First-principles data

crystal; symmetry; case; functional; magnetic moment of Ag (at the transition state) [μB]; relaxation volume (at the transition state) [Å³]; shortest Ag-Al distance (at the transition state) [Å]; shortest Ag-V distance (at the transition state) [Å]
V2AlC; P63/mmc; Ag migration by the interstitial mechanism; r2SCAN meta-GGA; 0; 19.5; 2.24; 2.53